Computed values

formula & symmetry & case & method & remark & result \\
\hline
heavily doped InGaZnO$_{4}$ (R3m) in which 1.4×10²¹ hafnium atoms per cm³ replace 11.1% of the indium atoms & - & crystal with Ga and Zn in separate layers, periodic array of neutral dopants, at the undoped r2SCAN lattice, site symmetry m, no spin-orbit coupling & TASK on r2SCAN geometries & not checked against measurements; another form is close in energy, and other methods may prefer it & free electrons per dopant 1 \\
gaseous CH2Cl & - & name: chloromethyl radical & PBE0-D3(BJ)//ωB97X-D3(BJ) & - & adiabatic ionization energy 8.86 eV \\
α-cristobalite SiO$_{2}$(101) with a surface NH$_{2}$ density of 4.9 nm⁻² & - & C atom (in C3H9Si; bonded to 3 H and Si; one of 3 alike) of the adsorbed product of the step N-H* + SiMe3(NMe2) → N-SiMe3* + HNMe2, coverage 0.61 per nm² & HSE06 ΔSCF on r2SCAN+rVV10 geometries & its lab check passed, but had no case like this; one of several forms of this termination; the surface is metastable, as it has a lower form; the product may have lower forms & BE(C 1s) relative to E$_{vac}$ of the surface prior to adsorption (single-line experimental calibration) 288.61 eV \\
Lu7Te & Cmcm & r2SCAN structure, axes a < b < c & r2SCAN + SOC & a lower, magnetic state may exist & G/A (ballistic) across (001) 0.132 ×10¹⁵ S/m²; G/A (ballistic) across (100) 0.440 ×10¹⁵ S/m²; G/A (ballistic) across (010) 0.150 ×10¹⁵ S/m²; G/A (ballistic) across (110) 0.425 ×10¹⁵ S/m²; G/A (ballistic) across (101) 0.432 ×10¹⁵ S/m²; G/A (ballistic) across (011) 0.149 ×10¹⁵ S/m² \\
sublimation Ga2(C2H7N2)2H4(s) → Ga2(C2H7N2)2H4(g) (C2H7N2 has SMILES CN(C)[NH-]) & - & molecular crystal, space group Cc, 2 formula units per primitive cell & rev-vdW-DF2 & this method missed its lab check on differences between like compounds; this functional's sublimation energies depend on the pseudopotentials & electronic energy change on sublimation (no vibrational terms) 97.1 kJ mol⁻¹; molar sublimation enthalpy Δ_subH_m(298 K) 91.6 kJ mol⁻¹; negative of the intermolecular lattice energy 100.2 kJ mol⁻¹; energy of the gas-phase optimised molecule relative to the isolated molecule in its crystal conformation -3.0 kJ mol⁻¹ \\
HF attack on a SiF$_{3}$-OSi(OH)$_{2}$F cluster representing SiO$_{2}$ with Si–O bond rupture in aqueous medium & - & 3 further explicit waters, etchant at 1 mol/L, associative path & r2SCAN-D4/SMD//B3LYP-D4 & this method missed its lab check & free energy of the Si–O bond-breaking transition state TS4 relative to the isolated reactants at 25 °C 10.3 kJ mol⁻¹; relative Gibbs energy of the post-reaction complex (25 °C, separated reactants as zero) -0.9 kJ mol⁻¹ \\
amorphous oxide with a metal composition of In:Ga:Zn = 3:1:1 & - & Ga atom (bonded to 4 O; 2.72 Å from the defect) at an O vacancy (charge +2; the missing O was bonded to 2 In, 1 Ga and 1 Zn; nearest metals Zn at 2.1 Å, In at 2.5 Å, In at 2.5 Å, Ga at 2.7 Å and In at 3.5 Å) & r2SCAN meta-GGA & such values missed their lab check; a learned potential made the glass; includes a lasting rearrangement of the glass & NQCC C_Q for Ga-71 22.1 MHz; quadrupolar asymmetry parameter η$_{Q}$ 0.11 \\
diamond cubic Si & Fd-3m & As on Si's site next to C on Si's site, net spin 0 μB at charge +1 and 1 μB at charge 0 & DD-r2SCAN & the pair isn't bound at some charges & configuration coordinate displacement ΔQ for the +1/0 transition 3.54 amu^½ Å; largest shift in atomic position between the relaxed +1 and 0 charge states 0.53 Å \\
a single Ru adatom on Ru(0001) with Cr in a quarter of its top layer & - & - & DFT (PBEsol) & not checked against measurements; functionals disagree on its spin; the added element's arrangement is assumed & minimum activation energy for surface diffusion by hopping 0.938 eV \\
polar orthorhombic (Pca21) HfO$_{2}$ with Lu on 3.12% of the cation sites and Nb on 3.12% of the cation sites & - & stress-free, one quasi-random Hf30LuNbO64 cell, single domain, axis 1 the long one and 3 along the polarization as counted from fluorite & r2SCAN meta-GGA & not checked against measurements & piezoelectric coefficient e$_{33}$ -1.28 C m⁻²; piezoelectric coefficient e$_{31}$ -1.97 C m⁻²; piezoelectric coefficient e$_{32}$ -1.50 C m⁻²; piezoelectric coefficient e$_{15}$ -0.31 C m⁻²; piezoelectric coefficient e$_{24}$ 0.65 C m⁻² \\
dissociation of ZrF$_{2}$Cl⁻ into ZrFCl and F⁻ in the gas phase & - & - & ωB97M-V//ωB97X-D3(BJ) & not checked against measurements & fragmentation energy at 0 K 4.72 eV \\
N on S's site beside N on S's site across the layer in free-standing monolayer 2H-WS2 & - & - & r2SCAN+rVV10 & not checked against measurements & formation energy for q = 0, chemical potentials from N$_{2}$ gas and α-S 3.40 eV \\
amorphous In-Zn oxide (In:Zn = 1:3) & - & O atom (bonded to 1 In and 3 Zn; 2.73 Å from the defect) (the lower in coupling of 2 such) at an O vacancy holding two H (charge 0; as two H on metals; the missing O was bonded to 2 In and 2 Zn; nearest metals Zn at 1.9 Å, Zn at 2.3 Å, In at 2.4 Å, In at 2.6 Å and Zn at 2.7 Å) & LAK on r2SCAN geometries & such values missed their lab check; a learned potential made the glass; includes a lasting rearrangement of the glass & NQCC C_Q for ¹⁷O -2.68 MHz \\
clean tungsten (110) surface & - & reaction Hf(NMe2)4 → C8H23HfN4* + H* (by C-H scission; Hf(NMe2)4 = tetrakis(dimethylamido)hafnium) at a full inhibitor layer of methanethiol (bound by MeSH → CH3S* + ½ H2; 8.1 per nm²), 1.48 nm² cell & r2SCAN+rVV10 & not checked against measurements & transition-state energy referenced to the reactants at infinite separation 2.61 eV; barrier height measured from the adsorbed state 3.40 eV; transition-state destabilization by the inhibitor (positive if raised), inhibited minus uninhibited surface at their respective best sites 6.22 eV \\
the reaction Ti(CH3CH(CH3)O)2(NH2)* → Ti(CH3CH(CH3)O)2* + NH2* on N/Ti-terminated TiN(100) & - & - & r2SCAN+rVV10//rev-vdW-DF2 & the same calculation in rev-vdW-DF2 missed its lab check & activation barrier relative to the adsorbed reactant 1.31 eV \\
wurtzite Al0.75Sc0.25N with Ga on 16.7% of the cation sites & - & (0001) film at 0% biaxial strain, one quasi-random Al28Sc12Ga8N48 cell, lowest unconstrained path found for polarization reversal in 48 formula units & HSE06 on r2SCAN+rVV10 geometries & - & calculated VBM–CBM gap (at the transition state) 4.19 eV \\
monoclinic HfO2 & P21/c & C on O's site next to W on Hf's site, charge -2, at a 4-fold site of O, C1 symmetry, local vibrational mode: the only one & r2SCAN meta-GGA & its lab check passed, but had no case like this; may lie within the host's longitudinal optical band & ¹²C→¹³C isotope shift of the harmonic frequency for the defect's C atom -27.1 cm⁻¹ \\
bixbyite In$_{2}$O$_{3}$ & - & F–F defect pair ($\mathrm{F_{i}}$–$\mathrm{F_{O}}$), in its lowest form at each charge & HSE06 hybrid DFT & the supercell may bias an open shell's anisotropy; it may have changed its form; not checked against measurements & change in defect formation energy at -2% biaxial strain in the (001) plane, most favorable orientation, charge state +1, Fermi level at the VBM 140 meV \\
InGaZnO$_{4}$ in a low-density amorphous state at 5.24 g/cm³ & - & In atom (bonded to 6 O; 2.86 Å from the defect) at interstitial H (charge +1; as a hydroxyl; nearest metals Zn at 2.6 Å, Zn at 2.6 Å, In at 2.8 Å, In at 2.9 Å and Ga at 3.2 Å) & LAK on r2SCAN geometries & such values missed their lab check, which had only other elements; a learned potential made the glass & C_Q (e²qQ/h) of ¹¹⁵In 263 MHz \\
aqueous cleavage of the Al-O bond of [Al(OH)3-OSi(OH)3]⁻ (a cluster model of a silicate of Al) by HF with H3O⁺ & - & 3 further explicit waters, etchant at 1 mol/L, its parts already together, a path on which the metal first binds the new group & LC-ωPBE-D3(BJ)/SMD//B3LYP-D4 & this method missed its lab check; in ωB97M-V/SMD it lies below a neighboring minimum, so is no barrier from that side; includes the metal's uptake of water; the metal may hold too few waters; forms with a further bridge, which can be much lower, were left out & Gibbs energy ΔG of transition state 2 (transfer of hydrogen) relative to the infinitely separated reactants at 25 °C -46.9 kJ mol⁻¹ \\
cubic La$_{2}$O$_{3}$ & - & Li interstitial & DD-RSH-CAM & r2SCAN misplaces the host's 4f levels; a lower state may be missing; a less sure level; may be too shallow; the host's gap may be too wide; this method missed its lab check & E(+1/0) - E$_{VBM}$ 5.32 eV; E$_{CBM}$ - E(+1/0) 0.89 eV \\
reaction TiI4* + SiI3* → TiI3* + SiI4* on Si-terminated C49-TiSi2(021) (axes a < c < b) & - & - & harmonic transition-state theory on RPBE//rev-vdW-DF2 & the surface itself rearranges; an adsorbate has partly split; close to its periodic image, so may depend on the cell's size; further bonds break past the saddle & common logarithm of the rate constant of the forward reaction in s⁻¹ per site, at 200 °C and unit coverages 5.3; common logarithm of the rate constant of the forward reaction in s⁻¹ per site, at 300 °C and unit coverages 6.7; common logarithm of the rate constant of the forward reaction in s⁻¹ per site, at 400 °C and unit coverages 7.6 \\
dissociation of HCO⁻ into CH and O⁻ in the gas phase & - & - & ωB97M-V//ωB97X-D3(BJ) & not checked against measurements & fragmentation energy at 0 K 7.17 eV \\
amorphous InGaO_x (In/Ga = 1/1) & - & O atom (neighbours Ga at 1.91 Å (which has 5 O), In at 2.09 Å (4 O), In at 2.13 Å (5 O); 3.06 Å from the defect) at an O vacancy (charge 0; the missing O was bonded to 2 In and 1 Ga; nearest metals In at 1.8 Å, In at 2.3 Å, Ga at 3.0 Å, Ga at 3.1 Å and Ga at 3.3 Å) & HSE06 on r2SCAN geometries & such values missed their lab check; a learned potential made the glass; the sign means little, as η is near 1 & NQCC C_Q for ¹⁷O 4.02 MHz; quadrupolar asymmetry parameter η$_{Q}$ 0.90 \\